DFT results

r2SCAN gives Ba2Au6ZnSn (space group C2/m) a stiffness matrix element C11 of 83.1 GPa, a stiffness matrix element C12 of 53.2 GPa, a stiffness matrix element C13 of 53.2 GPa, a stiffness matrix element C22 of 64.8 GPa, a stiffness matrix element C23 of 56.3 GPa and a stiffness matrix element C33 of 91.5 GPa.

r2SCAN predicts that Ca2PtO4 (space group Cmmm) has a stiffness matrix element C11 of 159 GPa, a stiffness matrix element C12 of 59.9 GPa, a stiffness matrix element C13 of 58.6 GPa, a stiffness matrix element C22 of 214 GPa, a stiffness matrix element C23 of 42.6 GPa and a stiffness matrix element C33 of 279 GPa.

r2SCAN gives Mn3Ni2Si (space group Fd-3m) a stiffness matrix element C11 of 263 GPa, a stiffness matrix element C12 of 71.9 GPa and a stiffness matrix element C44 of 86.5 GPa.

r2SCAN+U predicts that Co3AsO8 (space group C2/m) has a stiffness matrix element C11 of 211 GPa, a stiffness matrix element C12 of 70.1 GPa, a stiffness matrix element C13 of 66.9 GPa, a stiffness matrix element C22 of 230 GPa, a stiffness matrix element C23 of 65.2 GPa and a stiffness matrix element C33 of 315 GPa.

r2SCAN+rVV10 gives Ge2SbS3 (space group P2_1/m) a stiffness matrix element C11 of 31.5 GPa, a stiffness matrix element C12 of 19.6 GPa, a stiffness matrix element C13 of 14.0 GPa, a stiffness matrix element C22 of 111 GPa, a stiffness matrix element C23 of 17.6 GPa and a stiffness matrix element C33 of 32.4 GPa.

r2SCAN predicts that Co2Ta11Se8 (space group Pnnm) has a stiffness matrix element C44 of 52.6 GPa, a stiffness matrix element C55 of 43.4 GPa and a stiffness matrix element C66 of 54.7 GPa.

r2SCAN+U predicts that Ba2CuMn(P2O7)2 (space group P1) has a stiffness matrix element C11 of 192 GPa, a stiffness matrix element C12 of 38.4 GPa, a stiffness matrix element C13 of 48.4 GPa, a stiffness matrix element C22 of 67.1 GPa, a stiffness matrix element C23 of 27.7 GPa and a stiffness matrix element C33 of 139 GPa.

r2SCAN+rVV10 predicts that C8H20N2O4 (space group P-1) has a stiffness matrix element C45 of -0.5 GPa, a stiffness matrix element C46 of -0.8 GPa and a stiffness matrix element C56 of 2.6 GPa.